Within HSE06 on r2SCAN geometries, an In atom (with a share of the trapped electrons; neighbours O at 2.12, 2.19, 2.32 and 2.59 Å; nearest metal Ga at 2.76 Å; 2.91 Å from the defect) at interstitial H (charge -1; as a hydroxyl; nearest metals In at 2.6 Å, In at 2.7 Å, In at 2.7 Å, In at 2.8 Å and In at 2.9 Å) in amorphous In-Ga-Zn oxide (In:Ga:Zn = 2:3:1) (remark: such values missed their lab check, which had only other elements; a learned potential made the glass; it may ionize in a larger cell; metals trap two of the electrons, and in HSE06 such forms are almost never as stable as charge +1; includes a lasting rearrangement of the glass) is found to have a C_Q(¹¹⁵In) of -420 MHz and a quadrupolar asymmetry parameter ηQ of 0.85.